Simulation summary

compound; symmetry; method; remark; result
tetragonal Ga5 Rh4 Ru1; P4/mmm; r2SCAN meta-GGA; -; "C11 334 GPa; C12 157 GPa; C13 149 GPa; C33 345 GPa; C44 86.6 GPa; C66 90.4 GPa"
orthorhombic In1 Pt2 Ru1 Sn2 Y3; Amm2; r2SCAN meta-GGA; -; "C44 47.9 GPa; C55 56.9 GPa; C66 56.2 GPa"
triclinic C₁₂H₈O₃; P1̄; r2SCAN+rVV10; -; "C44 7.9 GPa; C55 15.1 GPa; C66 3.8 GPa; C14 -4.5 GPa; C15 2.7 GPa; C16 -3.0 GPa"
alpha-PbSnF4; P4/nmm; r2SCAN+rVV10; -; "C11 106 GPa; C12 -1.7 GPa; C13 30.5 GPa; C33 35.5 GPa; C44 6.6 GPa; C66 12.1 GPa"
Zn2Ga8Al; C2/m; r2SCAN meta-GGA; elastically unstable; "C44 -0.4 GPa; C55 23.7 GPa; C66 11.5 GPa; C15 -10.6 GPa; C25 8.2 GPa; C35 -2.0 GPa"
Ru2MoSi; P4/mmm; r2SCAN meta-GGA; -; "C11 538 GPa; C12 133 GPa; C13 221 GPa; C33 442 GPa; C44 166 GPa; C66 137 GPa"
tetragonal Ge1 Nb1 Ru2; I4/mmm; r2SCAN meta-GGA; -; "C11 327 GPa; C12 234 GPa; C13 198 GPa; C33 341 GPa; C44 82.4 GPa; C66 159 GPa"
orthorhombic Ba2 Ga1 Te5 Y1; Cmc2₁; r2SCAN+rVV10; -; "C44 11.1 GPa; C55 31.6 GPa; C66 20.4 GPa"
monoclinic Te3 Y2; C2/m; r2SCAN+rVV10; -; "C44 26.2 GPa; C55 27.3 GPa; C66 23.9 GPa; C15 -7.9 GPa; C25 6.6 GPa; C35 -0.4 GPa"
orthorhombic Mn3 Si1 V2; Cmmm; r2SCAN meta-GGA; -; "C11 221 GPa; C12 8.3 GPa; C13 72.8 GPa; C22 224 GPa; C23 73.6 GPa; C33 176 GPa"
monoclinic C₃H₃NO₂S₂; P2₁/c; r2SCAN+rVV10; -; "C11 21.9 GPa; C12 8.4 GPa; C13 6.7 GPa; C22 27.0 GPa; C23 11.5 GPa; C33 64.5 GPa"
WO(PO4); C2/c; r2SCAN+U; -; "C11 322 GPa; C12 44.3 GPa; C13 123 GPa; C22 56.5 GPa; C23 16.6 GPa; C33 265 GPa"